Computed values

crystal  system  theory  remark  result
AlH(CH2CHCH2) adsorbed on Al-terminated NiAl(100)  -  rev-vdW-DF2  this method missed its lab check; some starts fell apart, so it may be short-lived  formation energy referenced to solid Al and gas-phase CH4 and H2 1.28 eV
N* on chd-precovered Ru(0001) (1.9 chd nm⁻²)  1.59 nm² cell, chd: 1,3-cyclohexadiene  rev-vdW-DF2  this method missed its lab check on clean surfaces  reaction energy of formation from gaseous NH3 and gaseous H2 -0.29 eV
C2H5 on the methylcyclopentadienyl-modified Ir(111) slab (initial MeCp surface density 1.9 per nm²)  1.61 nm² cell  rev-vdW-DF2  this method missed its lab check on clean surfaces  reaction energy of formation from gaseous CH4 and gaseous H2 0.86 eV
N vacancy near the interface of SiO2 on the polar faces of Al0.25Ga0.75N  0.7 Å into the Al0.25Ga0.75N from interface 2, the N face, (000-1), of Al0.25Ga0.75N against SiO2, at a site bonded to 1 Al + 2 Ga + 1 Si, Fermi level at the VBM of Al0.25Ga0.75N, against N2 molecules  HSE06  one site in one model; the defect moves or rebonds away from this site; includes a wider rearrangement of the stack; not checked against measurements  formation energy of the defect with charge q = +3 -2.95 eV
interstitial hydrogen near the interface of SiO2 on (001) Si under a biaxial tension of 1.5%  1.2 Å into the amorphous SiO2 from interface 1, bonded to 1 Si at charge +1, bonded to 1 H at charge -1, Fermi level at the VBM of Si, against H2 molecules  HSE06  one site in one model; its rebonding leaves an atom further out short of a bond; the H stays a proton, with its electrons on the stack's own atoms; not checked against measurements  formation energy of the defect with charge q = 0 1.17 eV
V_O in a-In-La-O (In:La = 5:1)  mean over sites, Fermi level at the conduction band minimum, against ½O2  HSE06  a learned potential made the glass; not checked against measurements  formation energy at charge +2 2.88 eV
a Si vacancy near the interface of Al2O3 on Si(001)  0.2 Å into the Si from interface 1, the upper (001) face of Si against Al2O3, at a site bonded to 2 O + 2 Si, Fermi level at the VBM of Si, against Si  HISS  one site in one model; includes a wider rearrangement of the stack; its rebonding leaves an atom further out short of a bond; not checked against measurements  formation energy of the defect with charge q = 0 1.18 eV
H interstitial near the o-HfO2(100)/a-Al2O3 interface  6.3 Å into the orthorhombic HfO2 from interface 2, bonded to 1 O at charge +1, bonded to 2 Hf at charge -1, Fermi level at the VBM of orthorhombic HfO2, against H2 molecules  HISS  one site in one model; the H stays a proton, with its electrons on the stack's own atoms; not checked against measurements  formation energy of the defect with charge q = 0 3.05 eV
Al(CH3)2 adsorbed on Al/Sc-terminated Al3Sc(111) precovered with 2.5 Me-amd per nm²  2.03 nm² cell, Me-amd: N,N'-dimethylacetamidinate  r2SCAN+rVV10//rev-vdW-DF2  the same calculation in rev-vdW-DF2 missed its lab check on clean surfaces  formation energy referenced to solid Al and gas-phase CH4 and H2 0.19 eV
CH2CH2OH adsorbed on Rh(111) precovered with 3.0 PF3 per nm²  1.01 nm² cell  rev-vdW-DF2  this method missed its lab check on clean surfaces  formation energy relative to CH4(g), H2O(g) and H2(g) 1.29 eV; ΔE_ads relative to the clean surface (positive = weaker adsorption) -0.10 eV
H at an interstitial site in amorphous In-Sn oxide (In:Sn = 1:1 at. ratio)  mean over sites, Fermi level at the conduction band minimum, against ½H2  r2SCAN  a learned potential made the glass; not checked against measurements; some of its traps are shallow in r2SCAN, and may ionise in a larger cell  formation energy at charge -1 0.78 eV
SiH2I on the N(CH3)2-modified Mo3Si(110) slab (silicon termination, initial N(CH3)2 surface density 3.7 per nm²)  1.35 nm² cell  r2SCAN+rVV10//rev-vdW-DF2  the same calculation in rev-vdW-DF2 missed its lab check on clean surfaces; the search may have missed a lower arrangement of the layer  formation energy relative to SiH4(g), HI(g) and H2(g) -1.94 eV